Simulation summary

amorphous Al2O3 with 7.2 OH per 100 Å² of surface, trimethylgallium adsorbed on a full inhibitor layer of (dimethylamino)trimethylsilane (bound by SiMe3(NMe2) + H* → SiC3H9* + C2H7N; 2.7 per nm²), less one molecule per cell,, surface cell area 1.11 nm², p = 10 Pa / transition-state theory on HSE06-D3(BJ)//r2SCAN+rVV10 (remark: not checked against measurements; one patch of a glass that a learned potential made; the slab has a lower form; with estimated vibrations) / log10(equilibrium coverage) of the molecularly adsorbed species at 250 °C, as a fraction of sites and with reactions neglected: -3.1